Simulation summary

formula	symmetry	case	method	remark	result
Fe2Ni2Al	R-3m, rhombohedral	-	r2SCAN meta-GGA	-	density of states N(E) averaged over approximately EF ± 0.2 eV 0.798 states/eV per atom; near-EF spin polarization -61.92 %; maximum spin magnetic moment on a single atom 2.851 μB
Hf2Mo3VC6	P3m1, trigonal	-	BLYP	-	theoretical bandgap 0.00 eV
Pb6SSe5	C2/m, monoclinic	-0.5% biaxial strain in the (100) plane	GFN1-xTB (tight binding)	-	lowest zone-center optical phonon frequency (negative if imaginary) -62.21 cm^-1
TaFeAuAl	F-43m, cubic	-	PBEsol+DMFT	not the ground state	theoretical bandgap 0.00 eV
MgZnSeTe	R3m, rhombohedral	-1.6% biaxial strain in the (0001) plane	SevenNet-l3i5 (machine-learned potential)	-	total energy per atom referenced to zero strain 4.315 meV per atom; avg. in-plane stress (+ = tension) -1.540 GPa
GeTi3C3Sn	Amm2, orthorhombic	-	DFT (PBEsol)	-	mass density 4.863 g/cm³; mean distance to the closest neighbouring atom 2.096 angstrom; a-axis length 3.381 angstrom; lattice constant b 7.256 angstrom; unit cell dimension c 10.33 angstrom; average Ti-site bond length (first coordination sphere) 2.027 angstrom
NaBeAs	P-6m2, hexagonal	-	PBEsol+D3(BJ)	doubtful	electron effective mass 0.38 m₀
ScSeF	C2/m, monoclinic	-	HSE06+D3	-	lowest zone-center optical phonon frequency (negative if imaginary) 88.00 cm^-1